| compound | space group | system | functional | remark | result |
|---|---|---|---|---|---|
| non-crystalline In–Ga–Zn oxide with [In]:[Ga]:[Zn] = 3:1:2 | - | O atom (bonded to 2 In and 1 Ga; 3.79 Å from the defect) at interstitial H (charge +1; as a hydroxyl; nearest metals Ga at 2.7 Å, In at 2.8 Å, In at 2.8 Å, In at 2.8 Å and Zn at 2.9 Å) | DFT (r2SCAN) | not checked against measurements; a learned potential made the glass; includes a lasting rearrangement of the glass; without the cell's charged background, about 0.2 eV higher per unit of positive charge; with the core hole its sign may differ | initial-state O 1s core-level binding energy shift relative to the O average in the defect-free film -0.39 eV; initial-state contribution to the O 1s binding energy shift, referenced to the same atom with no defect present -0.06 eV |
| CCHCHCC on Ru(10-11) | - | - | rev-vdW-DF2 | - | shortest C-Ru distance (adsorbate C, surface Ru) 2.01 Å; length of the longest C-C bond within the adsorbed species 1.43 Å; C–H bond length in the adsorbate 1.09 Å |
| amorphous SiBCN with 8% H (modelled as Si28B24N54C8H10) | - | reaction B-N + H2O → B-OH + H-N of one molecule with one B-N bond, at one 1.43 Å bond picked as typical, with the attacked B bonded to 3 N, and the leaving N to 3 B at angles of 111° and 123° to the bond, in the product | r2SCAN+rVV10 | the glass is a bond-switching model; the attacked bond doesn't fully break | net Bader charge of the boron atom under attack 2.33 e; Bader charge of the leaving nitrogen -1.96 e; atoms-in-molecules (AIM) net charge of the molecule's oxygen -1.44 e; net Bader charge on the transferring H 0.43 e |
| clean W(110) | - | surface W atom (bonded to 10 W, and to C of the adsorbate; level with the adsorbate-free surface's top heavy atom) beside intact adsorbed HCOOH, adsorbate coverage of 0.88 per nm² | r2SCAN on r2SCAN+rVV10 geometries | - | ground-state Bader charge of W 0.22 e; Bader atomic charge q(W) in the core-hole final state, hole charge counted -0.36 e |
| zinc blende Ge0.5Si0.5 | - | substitutional beryllium on the germanium site | DD-RSH-CAM | - | shortest Be–Si separation, defect charge -1 2.19 Å; off-center displacement of Be (charge state -1) 0.05 Å |
| cubic C | No. 227 | substitutional bromine impurity, defect charge +1, carrier-phonon scattering not included | PBEsol (partly with r2SCAN force constants) + T-matrix and Boltzmann transport | the same calculation in r2SCAN missed its lab check on dopants that give free carriers; from a small supercell, whose images affect the defect strongly; the force constants are rough | defect concentration giving Δκ_L/κ_L,0 = −10% at room temperature 1e+18 cm^-3; defect concentration giving Δκ_L/κ_L,0 = −50% at room temperature 1.5e+19 cm^-3 |
| cubic Ge | No. 227 | substitutional Pt on the Ge site at a perfect screw dislocation, Burgers vector 1/2⟨110⟩, line along ⟨110⟩, core structure: glide set, reconstructed with a double period, one defect per 16.1 Å of line | DFT (r2SCAN) | not checked against measurements | +1/0 charge-state transition energy in the bulk crystal, away from the dislocation, referenced to the bulk valence band edge 0.05 eV; 0/-1 charge-state transition energy in the bulk crystal, away from the dislocation, referenced to the bulk valence band edge 0.33 eV |
| parallel bilayer of GaS on H-MoTe2 sliding from AbA BccB to AbA CaaC stacking | - | registry given bottom first, anions in caps, strained to a shared lattice constant a | rev-vdW-DF2 | not checked against measurements; sensitive to the choice of valence shells | interlayer binding energy (in AbA BccB stacking) 18.93 meV/Å²; sliding barrier (out of AbA BccB stacking) 22.09 meV per unit cell; sliding barrier per area (out of AbA BccB stacking) 2.011 meV/Å²; sliding barrier (out of AbA CaaC stacking) 9.20 meV per unit cell; peak interlayer shear stress (out of AbA BccB stacking) 449 MPa |
| gaseous Pt(hfac)2 | - | hfac: hexafluoroacetylacetonato | PBE0-D3(BJ) | - | dipole moment μ 0.00 D; highest occupied molecular orbital eigenvalue, ε_HOMO -7.60 eV; computed H-L gap 4.24 eV; ZPE 359.9 kJ/mol; standard entropy S° at 298 K 696 J/(mol K); harmonic wavenumber of the most intense infrared absorption 1243 cm-1 |
| WSi2 | I4/mmm | free-standing 0.68 nm thick (110) film, 3 atomic layers, with 5.6 Cl atoms/nm² adsorbed in an ordered layer on the top face | DFT (r2SCAN) | this method missed its lab check on elements' work functions; magnetic here, unlike the bulk, perhaps spuriously | (Φ_top + Φ_bottom)/2 5.10 eV |
| substitutional H on the S site in freestanding 1T-SnS2 monolayer | - | - | r2SCAN+rVV10 | not checked against measurements | E_f (q = 0) relative to H2 gas and α-S 2.23 eV |
| SiO2 on Si0.75Ge0.25(110) strained to Si | - | Si atom (bonded to 2 O at 1.62 to 1.63 Å and 1 Si at 2.34 Å; 0.0 Å from the defect's centre; 1.4 Å into the amorphous SiO2 from the interface) at a Si dangling bond (backed by two O and one Si) (charge 0; spin moment 1 μB; 1.4 Å into the amorphous SiO2 from the interface) in a stack | hybrid DFT (HSE06) | one small model of the interface | ground-state IAO charge of Si 1.03 e |